Ca4ZrTi3Ge4O20 (P-1); r2SCAN; minimum Ge–O interatomic distance: 1.74 Å; minimum Ti–O interatomic distance: 1.85 Å; minimum Zr–O interatomic distance: 2.03 Å; minimum Ca–O interatomic distance: 2.28 Å
VFeCu (Cmcm); r2SCAN; minimum V–Fe interatomic distance: 2.50 Å; first-neighbor distance r(Cu–Cu): 2.51 Å
Y5PtAg4 (P4/mmm); r2SCAN; minimum Y–Pt interatomic distance: 3.03 Å; minimum Y–Ag interatomic distance: 3.12 Å
NaSnSbBr6 (P42nm); r2SCAN+rVV10; minimum Sb–Br interatomic distance: 2.80 Å; minimum Na–Br interatomic distance: 2.92 Å; minimum Sn–Br interatomic distance: 2.94 Å
Cu2FeCrO4 (P-3m1); r2SCAN+U; minimum Cu–O interatomic distance: 1.83 Å; minimum Cr–O interatomic distance: 2.00 Å; minimum Fe–O interatomic distance: 2.03 Å
TiNbO4(OH) (Pnma); r2SCAN+rVV10; minimum O–H interatomic distance: 1.01 Å; minimum Nb–O interatomic distance: 1.73 Å; minimum Ti–O interatomic distance: 1.76 Å
ZnNiFeO(PO4)2 (Pnma); r2SCAN+U; minimum P–O interatomic distance: 1.50 Å; minimum Fe–O interatomic distance: 1.88 Å; minimum Ni–O interatomic distance: 1.95 Å; minimum Zn–O interatomic distance: 2.00 Å
KN3O4 (P2_1/c); r2SCAN; minimum N–O interatomic distance: 1.23 Å; first-neighbor distance r(N–N): 1.35 Å; minimum K–O interatomic distance: 2.81 Å
CoPd3 (I4/mmm); r2SCAN; minimum Co–Pd interatomic distance: 2.70 Å; first-neighbor distance r(Pd–Pd): 2.70 Å
MgTi4Ru5 (P4/mmm); r2SCAN; minimum Ti–Ru interatomic distance: 2.56 Å; minimum Mg–Ru interatomic distance: 2.76 Å
Ca3PbF2 (Cmcm); r2SCAN; minimum Ca–F interatomic distance: 2.28 Å; minimum Ca–Pb interatomic distance: 3.35 Å
Mn2Pd3 (I4/mmm); r2SCAN; minimum Mn–Pd interatomic distance: 2.65 Å
SrRh4Zn8 (I4/mmm); r2SCAN; minimum Rh–Zn interatomic distance: 2.56 Å; minimum Sr–Zn interatomic distance: 2.89 Å
NaC10NF14 (P-1); r2SCAN+rVV10; minimum C–F interatomic distance: 1.32 Å; minimum C–N interatomic distance: 1.40 Å; minimum Na–F interatomic distance: 2.28 Å
Ce2H2TeSe (P-3m1); r2SCAN; minimum Ce–H interatomic distance: 2.38 Å; minimum Ce–Se interatomic distance: 3.09 Å; minimum H–Te interatomic distance: 3.23 Å
LaNiGaN (P4/nmm); r2SCAN; minimum Ga–N interatomic distance: 1.98 Å; minimum Ni–Ga interatomic distance: 2.36 Å; minimum La–N interatomic distance: 2.43 Å
CaAuGa3 (I4mm); r2SCAN; minimum Au–Ga interatomic distance: 2.52 Å; first-neighbor distance r(Ga–Ga): 2.61 Å; minimum Ca–Au interatomic distance: 3.19 Å
Ag2SbAsS4 (Imma); r2SCAN; minimum As–S interatomic distance: 2.64 Å; minimum Ag–S interatomic distance: 2.70 Å; minimum Sb–S interatomic distance: 2.73 Å
AgBi2PtO6 (R3); r2SCAN; minimum Pt–O interatomic distance: 2.00 Å; minimum Ag–O interatomic distance: 2.28 Å; minimum Bi–O interatomic distance: 2.31 Å
Pd7InGe2 (I4/mmm); r2SCAN; minimum Pd–Ge interatomic distance: 2.47 Å; minimum Pd–In interatomic distance: 2.85 Å; first-neighbor distance r(Pd–Pd): 2.85 Å
YHfNi10 (Pmmm); r2SCAN; first-neighbor distance r(Ni–Ni): 2.34 Å; minimum Hf–Ni interatomic distance: 2.67 Å; minimum Y–Ni interatomic distance: 2.79 Å
Ca2BiF (P4/nmm); r2SCAN; minimum Ca–F interatomic distance: 2.37 Å; minimum Bi–F interatomic distance: 3.24 Å
Fr2SeI4 (I4/mmm); r2SCAN+rVV10; minimum Se–I interatomic distance: 2.83 Å; minimum Fr–I interatomic distance: 3.94 Å
Ba5Ga5Ge (P-6m2); r2SCAN; first-neighbor distance r(Ga–Ga): 2.63 Å; minimum Ba–Ga interatomic distance: 3.46 Å; minimum Ba–Ge interatomic distance: 3.46 Å